[HSE06] wurtzite AlN in P63mc, Mg on Al's site next to Zr on Al's site, charge -1, spin 1/2, about Cs symmetry, nucleus: Al with 4 N at 1.87 to 1.88 Å, 2.96 Å from the atom with the most spin, mean of 2 alike (remark: the isotropic part lacks core polarization): ²⁷Al Fermi contact coupling A_iso = 15.9 MHz, axial part b of the aluminum-27 hyperfine interaction (A∥ = A_iso + 2b) = 0.49 MHz
[PBEsol on HSE06 geometries] α-Al2O3, substitutional Mo impurity at the Al site (Mo_{Al}), charge +1, spin 1, about C1 symmetry, nucleus: Al with 6 O at 1.83 to 1.99 Å, 3.54 Å from the atom with the most spin, mean of 2 alike (remark: the isotropic part lacks core polarization): ²⁷Al Fermi contact coupling A_iso = 8.33 MHz, axial part b of the aluminum-27 hyperfine interaction (A∥ = A_iso + 2b) = 0.90 MHz